First-principles data

Q: What does Meep, on r2SCAN with the gap of HSE06 give for SnCrCuS4 in Imma, #74 (gap: HSE06, wavelength: 248, period: 100, width: 30, height: 200)?
A: The extinction ratio of the wire-grid polariser at a wavelength of 248 nm is 53.5 dB and the optical transmission through the wire-grid polarizer (WGP) at 248 nm is 32 %.

Q: What does Meep, on r2SCAN give for Ba2NpO5 in C2/c (gap: own, wavelength: 248, period: 100, width: 30, height: 150)?
A: The extinction ratio of the wire-grid polariser at a wavelength of 248 nm is 10.8 dB and the optical transmission through the wire-grid polarizer (WGP) at 248 nm is 67 %.